Calculated properties

Task: estimate the r2SCAN meta-GGA result for Ta3Nb6Rh (P21/m).
Answer: N(EF) 0.92 per eV per atom

Q: What does r2SCAN+rVV10 give for BaS2F10 (C2/c)?
A: The b-axis electron effective mass is 3.5 m₀, the me* at 6° from a is 5.6 m₀ and the electron effective mass at 6° from c* is 46 m₀.

Task: estimate the r2SCAN+U result for Mn2FeTi3(PO4)6 (R3, No. 146).
Answer: conduction-band effective mass along c 27 m₀

Q: What does r2SCAN+rVV10 shifted to the HSE06 gap give for Ba2UNpS6 (barium uranium neptunium sulfide) (P21/c, No. 14)?
A: The calculated absorption edge offset above Eg is 0.04 eV, the threshold energy for direct absorption of 10 per micrometer is 1.31 eV, the direct optical absorption coefficient α at λ = 589 nm is 12 per μm and the ideal solar cell efficiency η (thickness L = 0.5 μm, direct absorption) is 30.6 %.

Q: What does r2SCAN meta-GGA give for the 121Sb Mössbauer effect in Hf4Ti2C3Sb3 (C2/c, No. 15)?
A: The ⟨δ⟩ relative to InSb is 0.33 mm/s.

Task: estimate the r2SCAN+rVV10 result for KInI2 (potassium indium iodide) (P4/mmm, No. 123).
Answer: calculated band gap Eg 1.59 eV

Task: estimate the r2SCAN + SOC result for FeGaF6 (iron gallium fluoride) (R-3, No. 148).
Answer: magnetic anisotropy energy density 0.028 MJ/m³ and E_MAE 0.017 meV per magnetic atom

Task: estimate the r2SCAN+rVV10 result for Y4Bi2AsS (P2/m, No. 10).
Answer: Im ε_inter at ħω = 0.5 eV 1.6, Im ε_inter at ħω = 0.75 eV 1.9, Im ε_inter at ħω = 1 eV 5.6, Im ε_inter at ħω = 1.25 eV 6.4, Im ε_inter at ħω = 1.5 eV 8.3 and Im ε_inter at ħω = 2 eV 8.1

Q: What does r2SCAN meta-GGA give for CrRh2O6 (chromium rhodium oxide) (P-31m, No. 162)?
A: The partial DOS of Cr 3d states at EF per eV and Cr atom is 0.52, the partial DOS of Rh 4d states at EF per eV and Rh atom is 0.49 and the partial DOS of O 2p states at EF per eV and O atom is 0.26.

Q: What does r2SCAN meta-GGA give for CoMnTe (F-43m)?
A: The N(EF) is 0.41 per eV per atom.

Task: estimate the r2SCAN meta-GGA result for Sr2ScPt7P3 (strontium scandium platinum phosphide) (I-4m2, No. 119).
Answer: Im ε_inter at ħω = 0.5 eV 30, Im ε_inter at ħω = 0.75 eV 27, Im ε_inter at ħω = 1 eV 42, Im ε_inter at ħω = 1.25 eV 35, Im ε_inter at ħω = 1.5 eV 30 and Im ε_inter at ħω = 2 eV 19

Task: estimate the r2SCAN + SOC result for Ba2CaAs2 (barium calcium arsenide) (P21/c, No. 14).
Answer: SOC-induced valence-band spin splitting 0.00 meV, linear spin-splitting coefficient for holes 0.00 eV Å, conduction-band spin splitting 0.00 meV and conduction band spin splitting parameter αc 0.00 eV Å